Computed values

Formula  Space group  Theory  E_f [eV/atom]
Ga2VBr8  C2/m  r2SCAN+U+rVV10  -1.0